First-principles data

* Mn2V2Cr3Ru [Pmmm]: GGA-PBEsol (remark: doubtful) magnetic moment per atom 0.22 μ_B/atom
* L12 Pt3In [Pm-3m]: HSE calculated VBM–CBM gap 0.00 eV; vs lab value: band gap 0 eV (Cu3Au type, a metal, no gap)
* δ-Pd2Al3 [P-3m1], Ge-on-Al substitution (Ge_Al) (11-fold site), 1 out of 27: r²SCAN a-axis length 4.221 Å, unit-cell parameter c 5.157 Å, mean distance between the dopant and its 11 nearest neighbours 2.816 Å, relative variation of the volume per atom 0.086 %
* CdZnSi2As4 [I-4]: LDA+U electron band mass 0.08 mₑ
* Pd2CuAl3 [P4/mmm]: PET-MAD-S 1.6 (machine-learned potential) lowest zone-center optical phonon frequency (negative if imaginary) 94.23 cm^-1
* RuPdP [F-43m]: r²SCAN DOS within ~0.4 eV of EF 0.426 states/eV per atom
* Cr2Pd9Sb [P4/mmm], neutral C in an interstitial position (C_i), 24-atom cell, μi = μi(pure element): HSE (remark: doubtful: it includes the strain energy of another functional's geometry) ΔEf 1.27 eV
* VMo2, (010) thin film, slab thickness ca. 11 Å, Miller indices {110} in the underlying cubic lattice, Cr substitution at the outermost V positions: HSE DOS within ~0.2 eV of EF 0.555 states/eV per atom